Within r2SCAN, tetragonal NbSr2O4 (I4/mmm) is found to have an average volume per atom of 15 Å3/atom. tetragonal Sr4As2O (I4mm) was studied in PBEsol, where its C33 equals 91.36 GPa, its C44 equals 29.55 GPa, its polycrystalline Poisson's ratio ν (Hill average) equals 0.227, its polycrystalline longitudinal elastic wave velocity vl equals 4.595 km s⁻¹, its isotropic aggregate VS equals 2.730 km s⁻¹ and its Debye temperature from elastic constants equals 300.6 K. Within TPSSh, monoclinic CrRbI3 (C2/m) (spins alternating (001) planes) is found to have a maximum site-projected spin moment of 3.698 μB. trigonal SnHf3S5Te3 (P3m1) was studied in r²SCAN+rVV10, where its average volume per atom equals 26 Å3/atom. W2Co2Ni3 (Cmmm) was studied in r2SCAN, where its magnetization M equals 0.8 μ_B/atom. Within PET-OMat-S (machine-learned potential), tetragonal AuOs2Y3 (P4/mmm) is found to have a compression modulus of 101 GPa. Within HSE06, Ca4Zn2N2BiSb (P4/mmm) (+4.5% shear strain between [001] and [110]) is found to have a theoretical electronic band gap of 0.0 eV. Within revTPSS, hexagonal HgKRbSb (P-6m2) (remark: doubtful: it includes the strain energy of another functional's geometry) is found to have an enthalpy of formation of -0.3 eV/atom.